{"compound": "amorphous Ga-Zn oxide (Ga:Zn = 5:1)", "system": "O atom (bonded to 1 Ga and 2 Zn at 1.88 to 1.93 Å), defect-free, quenched sample 1", "method": "r2SCAN with semicore states", "remark": "such values missed their lab check; a learned potential made the glass", "C_Q (e²qQ/h) of ¹⁷O [MHz]": 5.39}
{"compound": "InGaZnO₄ with an amorphous structure", "system": "O atom (bonded to 2 In and 2 Zn; 3.35 Å from the defect) at interstitial H (charge -1; as a hydroxyl; nearest metals Ga at 2.4 Å, Ga at 2.4 Å, Zn at 2.6 Å, Zn at 3.1 Å and Zn at 3.1 Å)", "method": "HSE06 on r2SCAN geometries", "remark": "such values missed their lab check; a learned potential made the glass; metals trap two of the electrons, and in HSE06 such forms are almost never as stable as charge +1; includes a lasting rearrangement of the glass", "C_Q (e²qQ/h) of ¹⁷O [MHz]": -3.86}
{"compound": "amorphous Ga-Zn-O with Ga:Zn = 2:1", "system": "O atom (bonded to 3 Ga; 2.68 Å from the defect) at interstitial H (charge -1; as H on metal; nearest metals Ga at 1.7 Å, Ga at 1.8 Å, Ga at 3.2 Å, Ga at 3.3 Å and Ga at 3.6 Å)", "method": "HSE06 on r2SCAN geometries", "remark": "such values missed their lab check; a learned potential made the glass; usually not the lowest form at this charge; includes a lasting rearrangement of the glass", "C_Q (e²qQ/h) of ¹⁷O [MHz]": 6.09}
{"compound": "amorphous oxide with a metal composition of In:Ga:Zn = 5:1:3", "system": "O atom (bonded to 2 In and 2 Zn; 3.50 Å from the defect) at an O vacancy (charge 0; the missing O was bonded to 2 In, 1 Ga and 1 Zn; nearest metals Ga at 1.7 Å, Zn at 1.7 Å, In at 2.5 Å, In at 3.0 Å and Ga at 3.5 Å)", "method": "LAK on r2SCAN geometries", "remark": "such values missed their lab check; a learned potential made the glass", "C_Q (e²qQ/h) of ¹⁷O [MHz]": -0.89}
{"compound": "amorphous In-Ga oxide (In:Ga = 3:1)", "system": "O atom (bonded to 4 In; 3.26 Å from the defect) at interstitial H (charge +1; as a hydroxyl; nearest metals In at 2.6 Å, In at 2.6 Å, Ga at 2.8 Å, In at 2.8 Å and In at 3.2 Å)", "method": "LAK on r2SCAN geometries", "remark": "such values missed their lab check; a learned potential made the glass; includes a lasting rearrangement of the glass", "C_Q (e²qQ/h) of ¹⁷O [MHz]": 2.02}
{"compound": "amorphous oxide with a metal composition of In:Ga:Zn = 1:3:6", "system": "O atom (bonded to 1 In and 3 Zn; 2.79 Å from the defect) at an O vacancy holding one H (charge -1; as H on metal; the missing O was bonded to 2 Ga and 2 Zn; nearest metals Ga at 1.3 Å, Zn at 1.8 Å, Zn at 2.0 Å, Zn at 3.1 Å and Ga at 3.6 Å)", "method": "r2SCAN meta-GGA", "remark": "such values missed their lab check; a learned potential made the glass; metals trap two of the electrons, and in HSE06 such forms are almost never as stable as charge +1; includes a lasting rearrangement of the glass", "C_Q (e²qQ/h) of ¹⁷O [MHz]": 3.73, "asymmetry parameter of the nuclear quadrupole interaction": 0.15}
{"compound": "amorphous In-Ga-Zn oxide (In:Ga:Zn = 4:2:3)", "system": "O atom (bonded to 1 In, 1 Ga and 1 Zn; to 2 In and 1 Ga without the defect; 3.79 Å from the defect) at an O vacancy (charge +2; the missing O was bonded to 2 In, 1 Ga and 1 Zn; nearest metals In at 2.0 Å, Zn at 2.3 Å, Ga at 2.3 Å, In at 2.7 Å and In at 3.4 Å)", "method": "r2SCAN meta-GGA", "remark": "such values missed their lab check; a learned potential made the glass; the structure isn't a minimum in HSE06", "C_Q (e²qQ/h) of ¹⁷O [MHz]": -3.30, "asymmetry parameter of the nuclear quadrupole interaction": 0.36}
{"compound": "amorphous In-Zn oxide (In:Zn = 1:3)", "system": "O atom (bonded to 4 Zn; 3.39 Å from the defect) at an O vacancy (charge +2; the missing O was bonded to 2 In and 1 Zn; nearest metals In at 2.3 Å, Zn at 2.3 Å, In at 2.7 Å, Zn at 2.8 Å and Zn at 2.9 Å)", "method": "r2SCAN meta-GGA", "remark": "such values missed their lab check; a learned potential made the glass; the sign means little, as η is near 1", "C_Q (e²qQ/h) of ¹⁷O [MHz]": -2.13, "asymmetry parameter of the nuclear quadrupole interaction": 0.98}
{"compound": "amorphous In-Zn-O with In:Zn = 1:1", "system": "O atom (bonded to 2 In and 2 Zn; 3.63 Å from the defect) at an O vacancy (charge 0; the missing O was bonded to 1 In and 3 Zn; nearest metals Zn at 1.4 Å, Zn at 1.8 Å, Zn at 1.9 Å, In at 2.3 Å and Zn at 3.0 Å)", "method": "LAK on r2SCAN geometries", "remark": "such values missed their lab check; a learned potential made the glass", "C_Q (e²qQ/h) of ¹⁷O [MHz]": 2.17}
{"compound": "amorphous In-Ga-O with In:Ga = 1:2", "system": "O atom (bonded to 1 In and 2 Ga at 1.85 to 2.12 Å), defect-free, melt-quenched sample 1", "method": "r2SCAN with semicore states", "remark": "such values missed their lab check; a learned potential made the glass", "C_Q (e²qQ/h) of ¹⁷O [MHz]": 4.50}
{"compound": "amorphous In-Zn-O with In:Zn = 5:1", "system": "O atom (bonded to 2 In and 2 Zn; 3.79 Å from the defect) at an O vacancy (charge 0; the missing O was bonded to 3 In and 1 Zn; nearest metals In at 1.8 Å, Zn at 2.4 Å, In at 2.6 Å, In at 2.7 Å and In at 3.0 Å)", "method": "r2SCAN meta-GGA", "remark": "such values missed their lab check; a learned potential made the glass; it may ionize in a larger cell", "C_Q (e²qQ/h) of ¹⁷O [MHz]": -3.01, "asymmetry parameter of the nuclear quadrupole interaction": 0.72}
{"compound": "amorphous oxide with a metal composition of In:Ga:Zn = 3:1:1", "system": "O atom (bonded to 3 In and 1 Ga; 3.92 Å from the defect) at an O vacancy (charge 0; the missing O was bonded to 3 In and 1 Ga; nearest metals In at 2.1 Å, In at 2.1 Å, Ga at 2.2 Å, In at 2.4 Å and In at 2.6 Å)", "method": "r2SCAN meta-GGA", "remark": "such values missed their lab check; a learned potential made the glass; it may ionize in a larger cell", "C_Q (e²qQ/h) of ¹⁷O [MHz]": 1.98, "asymmetry parameter of the nuclear quadrupole interaction": 0.42}
{"compound": "amorphous oxide with a metal composition of In:Ga:Zn = 1:1:2", "system": "O atom (bonded to 3 Zn; 3.03 Å from the defect) at interstitial H (charge -1; as H on metal; nearest metals Zn at 1.7 Å, Zn at 1.8 Å, Ga at 2.2 Å, Zn at 2.9 Å and Zn at 3.1 Å)", "method": "r2SCAN meta-GGA", "remark": "such values missed their lab check; a learned potential made the glass; usually not the lowest form at this charge; includes a lasting rearrangement of the glass", "C_Q (e²qQ/h) of ¹⁷O [MHz]": 4.72, "asymmetry parameter of the nuclear quadrupole interaction": 0.07}
{"compound": "amorphous oxide with a metal composition of In:Ga:Zn = 3:1:2", "system": "O atom (bonded to 3 In and 1 Ga at 1.99 to 2.36 Å), defect-free, melt-quenched sample 6", "method": "r2SCAN with semicore states", "remark": "such values missed their lab check; a learned potential made the glass", "C_Q (e²qQ/h) of ¹⁷O [MHz]": -3.30}
{"compound": "amorphous oxide with a metal composition of In:Ga:Zn = 3:2:1", "system": "O atom (bonded to 2 In and 1 Ga; 2.98 Å from the defect) at interstitial H (charge -1; as a hydroxyl; nearest metals Ga at 2.4 Å, In at 2.8 Å, In at 2.9 Å, In at 3.1 Å and Ga at 3.1 Å)", "method": "HSE06 on r2SCAN geometries", "remark": "such values missed their lab check; a learned potential made the glass; metals trap two of the electrons, and in HSE06 such forms are almost never as stable as charge +1; includes a lasting rearrangement of the glass", "C_Q (e²qQ/h) of ¹⁷O [MHz]": 6.19}
{"compound": "amorphous In-Ga-Zn oxide (In:Ga:Zn = 5:1:6)", "system": "O atom (bonded to 1 In and 3 Zn at 1.92 to 2.09 Å), defect-free, quenched sample 3", "method": "r2SCAN meta-GGA", "remark": "such values missed their lab check; a learned potential made the glass", "C_Q (e²qQ/h) of ¹⁷O [MHz]": -2.23, "asymmetry parameter of the nuclear quadrupole interaction": 0.24}
{"compound": "amorphous oxide with a metal composition of In:Ga:Zn = 1:2:1", "system": "O atom (bonded to 2 In, 1 Ga and 1 Zn; 3.05 Å from the defect) at interstitial H (charge +1; as a hydroxyl; nearest metals Ga at 2.4 Å, Zn at 2.7 Å, In at 2.7 Å, Ga at 2.8 Å and In at 3.0 Å)", "method": "LAK on r2SCAN geometries", "remark": "such values missed their lab check; a learned potential made the glass", "C_Q (e²qQ/h) of ¹⁷O [MHz]": 2.27}
{"compound": "amorphous oxide with a metal composition of In:Ga:Zn = 2:2:1", "system": "O atom (bonded to 1 In and 2 Zn at 1.89 to 2.12 Å), defect-free, melt-quenched sample 2", "method": "LAK on r2SCAN geometries", "remark": "such values missed their lab check; a learned potential made the glass", "C_Q (e²qQ/h) of ¹⁷O [MHz]": 4.35}
{"compound": "amorphous In-Ga-O with In:Ga = 1:1", "system": "O atom (bonded to 4 In; 3.83 Å from the defect) at an O vacancy holding one H (charge -1; as H on metal; the missing O was bonded to 2 In and 1 Ga; nearest metals In at 1.8 Å, In at 2.1 Å, Ga at 2.1 Å, In at 3.7 Å and Ga at 3.7 Å)", "method": "r2SCAN meta-GGA", "remark": "such values missed their lab check; a learned potential made the glass; metals trap two of the electrons, and in HSE06 such forms are almost never as stable as charge +1", "C_Q (e²qQ/h) of ¹⁷O [MHz]": -2.75, "asymmetry parameter of the nuclear quadrupole interaction": 0.89}
{"compound": "amorphous In2O3", "system": "O atom (bonded to 3 In at 2.11 to 2.14 Å), defect-free, quenched sample 1", "method": "LAK on r2SCAN geometries", "remark": "such values missed their lab check; a learned potential made the glass", "C_Q (e²qQ/h) of ¹⁷O [MHz]": 4.53}
{"compound": "amorphous In-Ga-Zn oxide (In:Ga:Zn = 1:3:2)", "system": "O atom (bonded to 2 Ga and 1 Zn; 3.54 Å from the defect) at interstitial H (charge -1; as a hydroxyl; nearest metals Ga at 2.4 Å, Zn at 2.5 Å, Zn at 2.5 Å, Zn at 2.7 Å and Ga at 2.7 Å)", "method": "r2SCAN meta-GGA", "remark": "such values missed their lab check; a learned potential made the glass; metals trap two of the electrons, and in HSE06 such forms are almost never as stable as charge +1; includes a lasting rearrangement of the glass", "C_Q (e²qQ/h) of ¹⁷O [MHz]": 4.60, "asymmetry parameter of the nuclear quadrupole interaction": 0.52}
{"compound": "amorphous In-Zn-O with In:Zn = 1:2", "system": "O atom (bonded to 2 In and 1 Zn; 3.41 Å from the defect) at interstitial H (charge -1; as H on metal; nearest metals Zn at 1.6 Å, In at 2.3 Å, In at 2.5 Å, Zn at 2.8 Å and In at 3.1 Å)", "method": "LAK on r2SCAN geometries", "remark": "such values missed their lab check; a learned potential made the glass; the structure isn't a minimum in HSE06; usually not the lowest form at this charge; includes a lasting rearrangement of the glass", "C_Q (e²qQ/h) of ¹⁷O [MHz]": 4.20}
{"compound": "amorphous In-Ga-Zn oxide (In:Ga:Zn = 10:1:1)", "system": "O atom (bonded to 2 In and 1 Ga; 2.40 Å from the defect) at interstitial H (charge +1; as a hydroxyl; nearest metals In at 2.6 Å, In at 2.7 Å, In at 2.8 Å, Ga at 3.0 Å and In at 3.2 Å)", "method": "r2SCAN meta-GGA", "remark": "such values missed their lab check; a learned potential made the glass", "C_Q (e²qQ/h) of ¹⁷O [MHz]": 4.69, "asymmetry parameter of the nuclear quadrupole interaction": 0.82}
{"compound": "Ga₂O₃ with an amorphous structure", "system": "O atom (bonded to 3 Ga at 1.86 to 1.90 Å), defect-free, melt-quenched sample 1", "method": "HSE06 on r2SCAN geometries", "remark": "such values missed their lab check; a learned potential made the glass", "C_Q (e²qQ/h) of ¹⁷O [MHz]": 6.64}